Task: estimate the r²SCAN result for CrRh6Cu (P4/mmm, #123) (remark: With all its spins parallel, the crystal lies 1.7 meV per spin above this order in r2SCAN, which is far more than in the model. So its spins don't follow the model, and none of these values can be relied on).
Answer: Weiss constant θ 611 K

Q: What does r²SCAN give for Mn2Si (I4/mmm, #139) (remark: With all its spins parallel, the crystal lies 122 meV per spin above this order in r2SCAN, which is far less than in the model. So its spins don't follow the model, and none of these values can be relied on)?
A: The Weiss constant θ is -1880 K.
Experiment gives Mn2Si (phase not stated) a Curie-Weiss temperature of -5 K.

Task: estimate the r²SCAN result for CrN (Immm, #71).
Answer: Weiss constant θ -935 K

Q: What does r²SCAN give for WCr3B2 (Fmm2, #42) (remark: The state that began with all its spins parallel has moments of quite other sizes, and lies 9.3 meV per spin above this order in r2SCAN, which is far less than in the model. So its spins don't follow the model, and none of these values can be relied on)?
A: The Weiss constant θ is -99 K.

Task: estimate the r²SCAN result for CaLaMnSnO6 (P1).
Answer: Weiss constant θ 2.9 K

Q: What does r²SCAN give for AlTi2Te4 (C2/m, #12)?
A: The Weiss constant θ is 236 K.

Q: What does r²SCAN give for Mn3Ir (Pmmn, #59)?
A: The Weiss constant θ is -2200 K.

Task: estimate the r²SCAN result for Bi2NiScO6 (Pc, #7).
Answer: Weiss constant θ -53 K

Q: What does r²SCAN give for TiFeP (P-62m, #189)?
A: The Weiss constant θ is 83 K.

Q: What does r²SCAN give for Ag2Cr2VS6 (C2/m, #12)?
A: The Weiss constant θ is 166 K.

Q: What does r²SCAN give for ZrMnAl5 (P4/mmm, #123)?
A: The Weiss constant θ is 159 K.

Q: What does r2SCAN+U give for EuAu2Ge2 (I4/mmm)?
A: The Weiss constant θ is -35 K.